Computed values

- Hf2Sn (I4/mcm), on the lattice of Hf2Ge: DFT (r2SCAN) density of states within about 0.2 eV of the Fermi energy 0.293 states/eV per atom, Drude plasma energy ħω_p averaged over directions 3.669 eV, basal-plane Drude plasma energy ħω_p 2.903 eV, c-axis unscreened plasma energy 4.850 eV, product of resistivity and electron mean free path, averaged over directions 23.38 10⁻¹⁶ Ω m², in-plane ρλ product 34.32 10⁻¹⁶ Ω m²
- orthorhombic NiSi (No. 59), +4.5% shear strain between [010] and [100]: SCAN density of states within about 0.2 eV of the Fermi energy 0.261 states/eV per atom, average electron speed at the Fermi level 5.983 10⁵ m/s, strain energy Es 9.130 meV per atom, shear stress σs 5.811 GPa
- rock-salt LaO (Fm-3m): rVV10 density of states within about 0.2 eV of the Fermi energy 0.546 states/eV per atom, average electron speed at the Fermi level 6.544 10⁵ m/s
- WV5N3 (P3m1): optB88-vdW density of states within about 0.2 eV of the Fermi energy 0.724 states/eV per atom
- cubic ZrV4W (No. 216), at 6 GPa: r2SCAN+rVV10 density of states within about 0.2 eV of the Fermi energy 1.359 states/eV per atom
- trigonal Ga3AlN3As (No. 156), +3.6% shear strain between [1-100] and [11-20]: hybrid DFT (HSE06) density of states within about 0.2 eV of the Fermi energy 0.052 states/eV per atom, shear stress σs 3.026 GPa
- orthorhombic LaZnGaAl2 (No. 44): DFT (LDA) density of states within about 0.2 eV of the Fermi energy 0.297 states/eV per atom
- trigonal Ti2N (No. 164), +1.2% shear strain between [11-20] and [1-100]: MS-B86bl density of states within about 0.2 eV of the Fermi energy 0.958 states/eV per atom, average electron speed at the Fermi level 2.332 10⁵ m/s, strain energy Es 0.817 meV per atom, shear stress σs 1.779 GPa
- tetragonal CoAgSn4 (No. 123), on the lattice of CoCuSn4: HSE03 density of states within about 0.2 eV of the Fermi energy 0.353 states/eV per atom
- rhombohedral BaCuInSn (No. 160): DFT (PBEsol) density of states within about 0.2 eV of the Fermi energy 0.491 states/eV per atom, average electron speed at the Fermi level 4.151 10⁵ m/s, shear modulus (VRH average) 23.27 GPa, Young's modulus E in the Hill approximation 59.69 GPa, second-order elastic constant C11 81.90 GPa, second-order elastic constant C12 33.93 GPa
- Pd2Ag2Al (I4/mmm), +4.5% shear strain between [100] and [001]: hybrid DFT (HSE06) density of states within about 0.2 eV of the Fermi energy 0.217 states/eV per atom, strain energy Es 5.752 meV per atom, shear stress σs 2.605 GPa
- tetragonal ScNb2Si (No. 123), on the lattice of ScNb2Al: HISS density of states within about 0.2 eV of the Fermi energy 0.613 states/eV per atom
- tetragonal NbIrCo2 (No. 123), +1.6% biaxial strain in the (110) plane, other dimensions held: DFT (PBEsol) density of states within about 0.2 eV of the Fermi energy 0.835 states/eV per atom, average electron speed at the Fermi level 3.154 10⁵ m/s, Drude plasma energy ħω_p averaged over directions 4.580 eV, product of resistivity and electron mean free path, averaged over directions 9.920 10⁻¹⁶ Ω m², strain energy Es 13.22 meV per atom, average in-plane stress (σxx + σyy)/2 (tensile > 0) 10.02 GPa
- tetragonal RhCu2Zn4 (No. 139), on the lattice of RhPt2Zn4: LAK density of states within about 0.2 eV of the Fermi energy 0.293 states/eV per atom
- tetragonal NbZnIn2 (No. 123): hybrid DFT (HSE06) density of states within about 0.2 eV of the Fermi energy 0.457 states/eV per atom, average electron speed at the Fermi level 5.546 10⁵ m/s, shear modulus (VRH average) 50.18 GPa, Young's modulus E in the Hill approximation 130.3 GPa, second-order elastic constant C11 158.3 GPa, second-order elastic constant C12 75.75 GPa
- CaRhNiSi2 (I-4m2): hybrid DFT (HSE06) density of states within about 0.2 eV of the Fermi energy 0.429 states/eV per atom, shear modulus (VRH average) 64.87 GPa, Young's modulus E in the Hill approximation 165.4 GPa, second-order elastic constant C11 189.2 GPa, second-order elastic constant C12 67.87 GPa, second-order elastic constant C13 99.58 GPa
- orthorhombic Ga3Al2AsBi4 (No. 44), on the lattice of Ga3Al2AsSb4: hybrid DFT (HSE06) density of states within about 0.2 eV of the Fermi energy 0.010 states/eV per atom
- hexagonal AuZn5 (No. 189), at 10 GPa: DFT (PBEsol) density of states within about 0.2 eV of the Fermi energy 0.154 states/eV per atom
- tetragonal CoNiRu4 (No. 123): hybrid DFT (HSE06) density of states within about 0.2 eV of the Fermi energy 0.804 states/eV per atom
- monoclinic CoSnSi (No. 11): hybrid DFT (HSE06) density of states within about 0.2 eV of the Fermi energy 0.220 states/eV per atom
- cubic WGe (No. 198), -4.5% uniaxial strain along [111]: DFT (LDA) density of states within about 0.2 eV of the Fermi energy 0.620 states/eV per atom
- tetragonal WSi (No. 129), -1% uniaxial strain along [100]: DFT (PBEsol) density of states within about 0.2 eV of the Fermi energy 0.231 states/eV per atom, average electron speed at the Fermi level 4.887 10⁵ m/s, strain energy Es 1.286 meV per atom, longitudinal stress in uniaxial tension (+) or compression (−) -3.069 GPa
- rhombohedral PdNiSn4 (No. 166): hybrid DFT (HSE06) density of states within about 0.2 eV of the Fermi energy 0.314 states/eV per atom
- Sr2Ga3Al (P-6m2): DFT (PBEsol) (remark: doubtful) density of states within about 0.2 eV of the Fermi energy 0.454 states/eV per atom
- hexagonal Zr6ZnP2 (No. 189): hybrid DFT (HSE06) density of states within about 0.2 eV of the Fermi energy 0.497 states/eV per atom
- tetragonal Ca3MgCu2 (No. 123), -0.5% biaxial strain in the (100) plane: PBEsol+D3(BJ) density of states within about 0.2 eV of the Fermi energy 0.827 states/eV per atom
- cubic CaYCuZn (No. 216): SG4 density of states within about 0.2 eV of the Fermi energy 0.631 states/eV per atom, average electron speed at the Fermi level 4.687 10⁵ m/s, Drude plasma energy ħω_p averaged over directions 4.520 eV, product of resistivity and electron mean free path, averaged over directions 13.30 10⁻¹⁶ Ω m²
- tetragonal HfMnPt2 (No. 139): hybrid DFT (HSE06) density of states within about 0.2 eV of the Fermi energy 0.305 states/eV per atom, spin polarization around the Fermi energy -12.56 %, maximum site-projected spin moment 4.395 μB
- LiMgPtSb (F-43m): N12 density of states within about 0.2 eV of the Fermi energy 0.154 states/eV per atom, average electron speed at the Fermi level 6.267 10⁵ m/s
- LaTaC2 (R-3m): DFT (LDA) density of states within about 0.2 eV of the Fermi energy 0.272 states/eV per atom, average electron speed at the Fermi level 4.214 10⁵ m/s
- antiperovskite Sc3InN (Pm-3m), -3% uniaxial strain along [111]: DFT (r2SCAN) density of states within about 0.2 eV of the Fermi energy 0.464 states/eV per atom, strain energy Es 11.15 meV per atom, longitudinal stress in uniaxial tension (+) or compression (−) -6.860 GPa
- hexagonal SnGe (No. 186), -1% uniaxial strain along [0001]: hybrid DFT (HSE06) density of states within about 0.2 eV of the Fermi energy 0.011 states/eV per atom